Simulation summary

Formula, Space group, Case, Functional, Remark, Result
beta-Ga2O3, C2/m, "vacancy of Ga, on the Ga site with 4 O neighbours at a mean 1.84 Å, net spin 2 μB at charge -1 and 1 μB at charge -2, in a metastable form at charge -2", DD-r2SCAN, one charge is never the lowest (negative U); such values missed their lab check, vertical emission energy for radiative capture of an electron by the defect in charge state -1 1.10 eV; vertical absorption energy for exciting an electron from the defect at charge -2 to the conduction band 3.84 eV
gas-phase reaction AlCpI2 → AlCpI + I, -, -, CCSD(T)//PBE0-D3(BJ), not checked against measurements, ΔH_rxn at 298 K 313.1 kJ/mol
I-for-S substitution in a freestanding 2H-phase WS2 monolayer, -, -, rev-vdW-DF2, such values missed their lab check, (+1/0) donor level above the valence band 1.11 eV; (+1/0) donor level below the conduction band 0.75 eV; vacuum-referenced (+1/0) charge transition level -4.82 eV; (0/−1) acceptor level above the valence band 2.06 eV; (0/−1) acceptor level below the conduction band -0.20 eV; vacuum-referenced (0/-1) charge transition level -3.87 eV
"e + SnCl2(pyridine) → SnCl(pyridine) + Cl⁻ (dissociative attachment, gas phase)", -, py: pyridine, ωB97M-V//ωB97X-D3(BJ), not checked against measurements, 0 K thermochemical threshold energy 0.54 eV
bare Ru(0001), -, "hexanethiol adsorbed, 1.01 nm² cell", transition-state theory on rev-vdW-DF2//r2SCAN+rVV10, this method missed its lab check on desorption, "Arrhenius activation energy of molecular desorption at 250 °C 1.94 eV; 150 °C rate constant for desorption as the intact molecule, as log10(k/s⁻¹) -4.4; 250 °C rate constant for desorption as the intact molecule, as log10(k/s⁻¹) 0.0; 350 °C rate constant for desorption as the intact molecule, as log10(k/s⁻¹) 3.0; 450 °C rate constant for desorption as the intact molecule, as log10(k/s⁻¹) 5.2"
the reaction MoO2Br* → MoOBr* + O* on Si-terminated hexagonal MoSi2(10-11), -, -, optB88-vdW//rev-vdW-DF2, this method puts whole depositions too far uphill, "surface reaction energy ΔE, each adsorbate in its own cell -0.08 eV"
aqueous [Al(C5H8NO4)(OH)(H2O)4]⁺ ion, -, "octahedral, singlet, ligand bound by 1 carboxyl O, protonated at amine N; ligand, in any protonation state: L-glutamate", ωB97M-V/SMD//B3LYP-D4 with no outer waters, -, intrinsic atomic orbital partial charge on aluminum 1.47 e; intrinsic atomic orbital charge on the L-glutamate ligand -0.35 e; mean IAO partial charge on the H₂O ligands 0.13 e; hydroxide ligand IAO charge -0.62 e; most positive H atomic charge (IAO) 0.447 e
single Ru adatom on the Cu(100) surface whose outermost layer is one-quarter Si, -, -, r2SCAN+rVV10, "this method missed its lab check on metal adatoms; the adatom is metastable, as it's lower once it enters or rearranges the surface; functionals disagree on its spin; the added element's arrangement is assumed", "adatom adsorption energy E_ads (gas-phase atom as zero, negative if bound) -4.369 eV"
HCl adsorbed on the Ir(111)(2×2)-O surface with O in fcc hollows at 1/4 ML, -, "coverage 0.98 per nm², reacted: split into Cl (on Ir) and H (on Ir), 1 Cl-H bond opened", r2SCAN+rVV10, not checked against measurements; other products may be lower, "energy of reactive adsorption from the gas phase, negative for exothermic adsorption -1.39 eV"
I elimination from adsorbed cyclo[CH(SiI2)CHCHCHCH] to adsorbed cyclo[CH(SiI)CHCHCHCH] plus adsorbed I on the Si-terminated TaSi2(10-12) surface, -, -, rev-vdW-DF2, this method missed its lab check; the surface itself rearranges, "intrinsic activation energy of the surface step, from the adsorbed reactant 0.22 eV"
"aqueous conversion of [Ce(HO2)3(H2O)3] (roughly tricapped trigonal prismatic, doublet, ligand bound by 3 O and 3 OH, protonated at coordinated O ×3) to [Ce(HO2)3(H2O)] (capped octahedral, doublet, ligand bound by 3 O and 3 OH, protonated at coordinated O ×3)", -, "balanced by liquid water; ligand, in any protonation state: peroxide", r2SCAN-D4/SMD//B3LYP-D4 with no outer waters, "not checked against measurements; Ce's f orbital was held fixed, which can move it by several kJ/mol", standard Gibbs free energy change at 25 °C 10.4 kJ/mol
"OH-terminated SiO2(101) (α-cristobalite, single silanols, 4.9 OH nm⁻²)", -, "etch step (*CH2)2(*O)SiF + HCl(g) → (*CH2)2SiClF + *OH (HCl breaking the Si-O back bond; CH2 in place of two of the site's O neighbours), 1.63 nm² supercell", HSE06-D3(BJ)//r2SCAN+rVV10, -, "calculated thin-slab bandgap (before the etch step, surface states included) 7.10 eV; position of the slab's highest filled level prior to reaction, with the vacuum level set to zero -8.38 eV; lowest unoccupied level of the slab relative to the vacuum level before reaction -1.28 eV; calculated bandgap of the thin slab with surface states in the adsorbed-product configuration 7.39 eV"
gas-phase reaction AsH2(NiPr2) → AsH3 + iPrN=CMe2, -, -, r2SCAN-D4//PBE0-D3(BJ), not checked against measurements, "heat of reaction at 298 K (ΔH, negative if exothermic) 20.7 kJ/mol"
gas-phase dissociative electron attachment e⁻ + InMe2(NHMe) → InMe(NHMe) + CH3⁻, -, -, CCSD(T)//ωB97X-D3(BJ), not checked against measurements, 0 K thermochemical threshold energy 2.68 eV
SiH4(ads) → SiH3(ads) + H(ads) on Mo(110) at a F precoverage of 7.1 nm⁻², -, 1.12 nm² surface supercell, harmonic transition-state theory on r2SCAN+rVV10//rev-vdW-DF2, "the same calculation in rev-vdW-DF2 missed its lab check on clean surfaces' barriers; the layer rearranges into a higher form than its reference, and a lower one may exist", decadic logarithm of the reactive sticking coefficient at 300 °C in the absence of blocking by the layer 0.0
amorphous AlOF, -, "ligand transfer F* + Sn(acac)2 → acac* + SnF(acac), which hands acac to a top Al atom (originally bonded to 4 F and 2 O), surface unit cell of 1.39 nm²", RPBE//r2SCAN+rVV10, r2SCAN+rVV10 missed its lab check on barriers; a lower path may exist; crowded by its periodic images; one site of one small amorphous model; the saddle covers only part of the step; the saddle may be that of another motion; the starting site has a lower form, activation barrier relative to the adsorbed state 2.21 eV; TS energy relative to separated reactants 2.52 eV; reverse barrier from an intermediate 0.35 eV
"indium zinc oxide (amorphous, 1 In per 3 Zn)", -, "In atom (bonded to 5 O at 2.06 to 2.29 Å), quenched sample no. 3, free of defects", r2SCAN with semicore states, "such values missed their lab check, which had only other elements; a learned potential made the glass", C_Q (e²qQ/h) of ¹¹⁵In -205 MHz
monoclinic InGaZnO4, "P2/m, #10", "silver at the gallium position, Ga and Zn ordered in rows, charge -2, atom: Ga with 5 O at 1.87 to 1.99 Å, 3.2 Å from the defect", r²SCAN, -, ground-state Bader charge of Ga 1.93 e; Bader charge difference Δq of Ga (defective minus pristine crystal) 0.00 e
tetragonal (P42/nmc) Hf0.5Zr0.5O2:Ho with Ho at a cation-site fraction of 6.25% and compensating V_O at an O-site fraction of 1.56%, -, "zero stress, one Hf15Zr15Ho2O63 special quasirandom structure (SQS)", r2SCAN+rVV10, -, "effective CN of O 3.4; d_mean(O), bond length 2.158 Å"
"transfer of the CH3C(O)CHC(CH2)O ligand from adsorbed Ni(CH3C(O)CHC(CH2)O) to the Ni(111) surface, giving Ni* and CH3C(O)CHC(CH2)O*", -, -, harmonic transition-state theory on RPBE//rev-vdW-DF2, -, "base-10 logarithm of the forward reaction rate constant in s⁻¹ at 200 °C 3.3; base-10 logarithm of the forward reaction rate constant in s⁻¹ at 300 °C 5.0; base-10 logarithm of the forward reaction rate constant in s⁻¹ at 400 °C 6.2; log10(k_rev/s⁻¹) at 300 °C, per site at unit coverages 12.1"
gas-phase electron-impact dissociative ionization e + InF(OH)2 → InF(OH)⁺ + OH + 2e, -, -, B2GP-PLYP-D3(BJ)//ωB97X-D3(BJ), not checked against measurements, 0 K thermochemical threshold energy 11.80 eV
neutral Li atom interacting with a neutral Zr atom in vacuum, -, "lowest potential curve found, separated-atom asymptote set to zero", scalar-relativistic Hartree-Fock, not checked against measurements, interaction energy at a separation of 0.1 Å 8296.1 eV; interaction energy at a separation of 0.125 Å 5738.9 eV; interaction energy at a separation of 0.15 Å 4152.4 eV; interaction energy at a separation of 0.2 Å 2409.1 eV; interaction energy at a separation of 0.25 Å 1557.2 eV; interaction energy at a separation of 0.3 Å 1080.4 eV
6.25 cat.% La-doped monoclinic (P21/c) HfO2 with charge-compensating vacancies on 1.56% of the oxygen sites and the dopants filling consecutive cation planes perpendicular to the c axis of the polar phase, -, "Hf30La2O63 periodic cell, no epitaxial constraint, relaxed lattice", r²SCAN, not checked against measurements, ΔE relative to the polar Pca2_1 phase -30.6 meV per formula unit
reaction AlI* → Al* + I* on Al/Ni-terminated NiAl(110) precovered with 3.2 I per nm², -, 0.94 nm² surface supercell, harmonic transition-state theory on rev-vdW-DF2, "this method missed its lab check on clean surfaces' barriers; the barrier may be too high, as the path starts above the reactants' lowest state; any barrier to entering the layer is left out; an earlier saddle may be higher", decadic logarithm of the reactive sticking coefficient at 300 °C in the absence of blocking by the layer 0.0
interstitial hydrogen near the interface between amorphous HfO2 and the underlying amorphous InGa3Zn2O8, -, "0.9 Å inside a-InGa3Zn2O8 from interface 1, O coordination number 1 (q = +1) and 1 (q = -1)", r²SCAN, one site in one model; shallow levels aren't counted, thermodynamically stable charge state for all Fermi levels in the gap of amorphous InGa3Zn2O8 1 e
2H-WSe2, P63/mmc, La on W's site, DD-RSH-CAM, a charge may not be stable; this method missed its lab check, lowest stable defect charge state -3 e
amorphous oxide with a metal composition of In:Ga:Zn = 1:2:1, -, "Ga atom (bonded to 4 O at 1.83 to 1.89 Å) (the higher in coupling of 2 such), quenched sample no. 4, free of defects", HSE06 on r2SCAN geometries, such values missed their lab check; a learned potential made the glass, ⁷¹Ga quadrupolar coupling constant C_Q 25.0 MHz
cleavage of the In–O bond by HF in water for the In(OH)2(H2O)-OIn(OH)2(H2O) cluster model of In2O3, -, "3 additional explicit water molecules, 1 M etchant, pathway in which the metal first binds the incoming group", ωB97M-V/SMD//B3LYP-D4, "this method missed its lab check; the metal has fewer neighbors than in many solids, so may react far more easily than its film; the metal may hold too few waters; ωB97M-V's barriers on metals are below measured ones; forms with a further bridge, which can be much lower, were left out", gas-phase electronic contribution to ΔG‡ at 25 °C 74.2 kJ/mol; continuum solvation component of the Gibbs free energy barrier at 25 °C -21.3 kJ/mol; zero-point correction to the Gibbs free energy barrier at 25 °C 3.3 kJ/mol; thermal enthalpy component of the free energy barrier at 25 °C -3.1 kJ/mol; −TΔS contribution to ΔG‡ at 25 °C 5.1 kJ/mol
single interstitial Ru atom in a-Hf2Si2O5N2, -, "net charge +1, Fermi energy at midgap, cell average over ground-state sites", HSE06 on r2SCAN geometries, not checked against measurements; a learned potential made the glass, E_sol (ref. free Ru atom) -3.10 eV
MnP-type NiSi(010) under a thin melt-quenched Ta layer, -, "layer of 26 atoms per nm², mean of 2 samples, 114 Å² surface cell", r²SCAN, "not checked against measurements; a learned potential made the layer; so thin a layer can crystallize, which makes the result depend on the cell", share of surface-reflected electrons that conserve k∥ 0.37; fraction of electrons reflected into a different band 0.59
substitutional Sr on the Hf site with a paired O vacancy at the 180° domain boundary on the (010) plane in polar Pca2₁ Hf0.5Zr0.5O2, -, "tetragonal pattern preserved, polar layers aligned, layered cation ordering along c, charge state 0, defect at (0, 0, 0) and (0.25, -0.25, 0.25) in the nonpolar parent cell, 3-fold coordinated O site, one defect per 53 Å² of wall area, wall motion with O remaining inside its cation tetrahedron", HSE06 on r2SCAN+rVV10 geometries, "not checked against measurements; the defect partly reverses its neighbours; the defect changes its form as the wall passes; a layer can be half reversed, so the wall's places are only nominal; the wall slides freely from some places; a lower form on the path isn't counted; a well on the path isn't counted; an upper bound", "overall energy barrier for the domain wall to pass the defect, easier direction 0.651 eV; Ea for domain-wall motion past the defect (overall, hard direction) 1.647 eV"
cubic Al, "Fm-3m, #225", "freestanding 0.42 nm (110) film, 3-monolayer film, J ∥ [001], 300 K", RPBE on rescaled r2SCAN geometries, not checked against measurements, G_ball/W 6.60 G₀/nm; Sharvin conductance per unit area 1.19 ×10¹⁵ S/m²; ballistic G/A as a fraction of the bulk value 0.776; conductivity relative to bulk at the same constant relaxation time 0.636